At the MS2 level, CoTa (No. 221) (remark: not the ground state) shows a net magnetic moment μ of 0.90 μB/atom. According to DFT-r2SCAN, FeMn2Ba3O9 (No. 156) ((0001) plane strained biaxially by -1.5%) has a net magnetic moment μ of 0.27 μB/atom. At the N12 level, Hg3MnSe4 (No. 215) shows a net magnetic moment μ of 0.62 μB/atom. At the DFT (LDA) level, PtSnVSe6 (No. 8) (FM ordering) shows a net magnetic moment μ of 0.14 μB/atom.